Simulation summary

Zr2Nb2C3 (space group R-3m), (11-20) surface, 8.0 Å film; v2-sregTM; WF: 3.35 eV
Zr3PtCu2Al3(10-10) surface (space group P-62m), t_film = 11.4 Å; HSE12s; WF: 3.23 eV
Ga(010) surface (space group Cmcm), t_film = 16.0 Å; TM; WF: 4.39 eV; vs experiment: Ga (Cmce): work function 4.32 eV (polycrystal, photoelectric effect)
Zr3N2(11-20) surface (space group R3m), t_film = 8.0 Å; HSE06 hybrid DFT; WF: 3.22 eV
IrRhCoCu (space group P3m1), (11-20) surface, 5.3 Å film; HSE06 hybrid DFT (remark: doubtful); WF: 4.64 eV
SrCu3, (11-20)-oriented slab, t ≈ 10 Å, outermost Cu atoms replaced with Ag; vdW-DF2; WF: 3.84 eV
ScSe(11-20) surface (space group P-6m2), t_film = 5.4 Å; rMS-RPBEl; WF: 2.88 eV
CoPt3 (space group Pmmm), (110) surface, 6.6 Å film; DFT-LDA; WF: 5.88 eV
Y2Au2Bi(100) surface (space group P4/mbm), t_film = 11.8 Å; DFT (PBEsol); WF: 3.64 eV
Zr6Ga2Al(10-10) surface (space group P-62m), t_film = 13.0 Å; r2SCAN meta-GGA; WF: 3.66 eV
SrPdP(11-20) surface (space group P-6m2), t_film = 10.2 Å; HSE06 hybrid DFT; WF: 3.59 eV
LaIrSbO(100) surface (space group P4/nmm), t_film = 8.4 Å; HSE06 hybrid DFT; WF: 3.56 eV